Calculated properties

| formula | space group | case | functional | remark | work function [eV] | measured |
|---|---|---|---|---|---|---|
| TaSnS$_4$ | - | two-dimensional structure | DFT-PBE | - | 5.44 | - |
| Ni$_2$GeSi (100) | #4 | t$_{film}$ = 18.2 Å | RPBE | - | 4.32 | - |
| Ga$_3$AsBi$_2$ (010) | #44 | t$_{film}$ = 13.0 Å | DFT-PBE | - | 4.11 | - |
| TiFeS2 | P-3m1 | (10-10) surface, 8.7 Å film | DFT-PBE | - | 4.60 | - |
| L10 NiFe (101) | #123 | t$_{film}$ = 4.1 Å | DFT-PBE | - | 4.81 | - |
| Ag$_2$In$_5$ | - | (001)-oriented film, film thickness ~7 Å, {210}-oriented with respect to the parent cubic axes | DFT-PBEsol | - | 4.20 | - |
| Fe$_2$CoNi (110) | #123 | t$_{film}$ = 4.1 Å | DFT-PBE | - | 4.73 | - |
| Y$_3$C$_2$Br (11$\bar{2}$0) | #164 | t$_{film}$ = 5.4 Å | DFT (LDA) | - | 3.13 | - |
| Mn$_2$CoNi (110) | #123 | t$_{film}$ = 8.1 Å | DFT (LDA) | - | 5.00 | - |
| K5Ba2Sb3 | - | (100) film, about 9 Å thick (on the ordered crystal's own axes), with Rb for the outermost K | DFT-PBEsol | - | 2.41 | - |
| Fe (110) | #225 | t$_{film}$ = 12.0 Å | DFT-PBEsol | doubtful | 4.51 | Fe (phase not stated): work function 4.5 eV (single crystal, (110) face, stepped surface) |
| AuCu$_3$Sn$_4$ (010) | #12 | t$_{film}$ = 10.5 Å | RPBE | - | 4.05 | - |